- bare Cu(110) substrate, ordered monolayer of the phosphonic acid C18H39O3P (R-PO(OH)2 → RPO3H* + ½ H2, R = octadecyl), 3.72 molecules per nm², 1 per cell: r2SCAN+rVV10 on rev-vdW-DF2 geometries (remark: not checked against measurements) work function of the bare surface 4.55 eV
- bare Co(0001) substrate, ordered monolayer of the phosphonic acid C10H6F17O3P (R-PO(OH)2 → RPO3* + H2, R = 1H,1H,2H,2H-perfluorodecyl), 3.81 molecules per nm², 2 per cell: optB88-vdW on rev-vdW-DF2 geometries (remark: not checked against measurements; noisy by about 0.05 eV) work function of the bare surface 5.24 eV